Simulation summary

Q: What does PBEsol give for ScSiSe [P4/nmm]?
A: The magnetic moment per atom is 0.00 Bohr magnetons per atom.

Task: estimate the HSEsol result for CaKBrCl4 [Pna21].
Answer: magnetic moment per atom 0.00 Bohr magnetons per atom

Task: estimate the r²SCAN result for AlCr8Ta3 [P3m1].
Answer: magnetic moment per atom 0.00 Bohr magnetons per atom

Task: estimate the r²SCAN+rVV10 result for TaKTe2 [P63/mmc].
Answer: magnetic moment per atom 0.00 Bohr magnetons per atom

Q: What does r²SCAN give for Mg2Hg [P6222]?
A: The magnetic moment per atom is 0.00 Bohr magnetons per atom.

Task: estimate the r²SCAN+D4 result for GaBr [Cmcm].
Answer: magnetic moment per atom 0.00 Bohr magnetons per atom

Task: estimate the r²SCAN result for Sc6GeSe5 [C2/m].
Answer: magnetic moment per atom 0.00 Bohr magnetons per atom

Q: What does r²SCAN give for Ti4La4BaO15 [P3c1]?
A: The magnetic moment per atom is 0.00 Bohr magnetons per atom.

Q: What does r²SCAN give for Zn2Pd2Sr [I4/mmm]?
A: The magnetic moment per atom is 0.00 Bohr magnetons per atom.

Q: What does r²SCAN give for CdZnGa3As3S2 [Cm]?
A: The magnetic moment per atom is 0.00 Bohr magnetons per atom.

Task: estimate the r²SCAN result for Mn5GeO12 [Cmmm].
Answer: magnetic moment per atom 0.00 Bohr magnetons per atom

Task: estimate the r²SCAN result for BiO2 [P42/mnm].
Answer: magnetic moment per atom 0.00 Bohr magnetons per atom

Q: What does r²SCAN+rVV10 give for MgCdSb4 [C2221]?
A: The magnetic moment per atom is 0.00 Bohr magnetons per atom.

Task: estimate the r²SCAN+rVV10 result for ErCl3 [Fddd] (remark: 4f moments left out).
Answer: magnetic moment per atom 0.00 Bohr magnetons per atom

Task: estimate the r²SCAN+rVV10 result for InNaCl2 [Cm].
Answer: magnetic moment per atom 0.00 Bohr magnetons per atom

Q: What does r²SCAN+rVV10 give for C20H56Br [C2]?
A: The magnetic moment per atom is 0.00 Bohr magnetons per atom.

Q: What does revTPSS give for L12 NiFe3 [Pm-3m]?
A: The magnetic moment per atom is 2.07 Bohr magnetons per atom.

Q: What does r²SCAN+rVV10 give for MgIn3SnP5 [Cm]?
A: The magnetic moment per atom is 0.00 Bohr magnetons per atom.

Q: What does r²SCAN give for Pt3Os9CaSr2Sb36 [P-3]?
A: The magnetic moment per atom is 0.00 Bohr magnetons per atom.

Task: estimate the optB86b-vdW result for (NH4)2Pb2BiTe3F3 [R3m].
Answer: magnetic moment per atom 0.00 Bohr magnetons per atom

Task: estimate the r²SCAN result for Nb9Bi2O7 [I4mm] (remark: the magnetic order is undecided).
Answer: magnetic moment per atom 0.03 Bohr magnetons per atom

Q: What does r²SCAN give for CaAlSi4 [R-3m]?
A: The magnetic moment per atom is 0.00 Bohr magnetons per atom.

Task: estimate the r²SCAN result for Ta2WC3 [P63/mmc].
Answer: magnetic moment per atom 0.00 Bohr magnetons per atom

Q: What does r²SCAN give for W2ScN4 [Pnnm]?
A: The magnetic moment per atom is 0.00 Bohr magnetons per atom.

Task: estimate the r²SCAN+rVV10 result for Bi3Sr4 [I-43d].
Answer: magnetic moment per atom 0.00 Bohr magnetons per atom

Task: estimate the r²SCAN result for ZrNbAl6 [P4/mmm].
Answer: magnetic moment per atom 0.00 Bohr magnetons per atom

Task: estimate the r²SCAN result for La3SbO3 [Fmmm].
Answer: magnetic moment per atom 0.00 Bohr magnetons per atom

Q: What does r²SCAN give for InPd2Fe6LaSb24 [R-3]?
A: The magnetic moment per atom is 0.00 Bohr magnetons per atom.

Task: estimate the r²SCAN+D4 result for LiZrTe2 [P-3m1].
Answer: magnetic moment per atom 0.00 Bohr magnetons per atom

Task: estimate the r²SCAN result for ReNbZrSiO10 [P42].
Answer: magnetic moment per atom 0.00 Bohr magnetons per atom

Q: What does r²SCAN give for rock-salt BiSm (remark: 4f moments left out)?
A: The magnetic moment per atom is 0.00 Bohr magnetons per atom.

Task: estimate the r²SCAN result for WMoTe4 [Cm].
Answer: magnetic moment per atom 0.00 Bohr magnetons per atom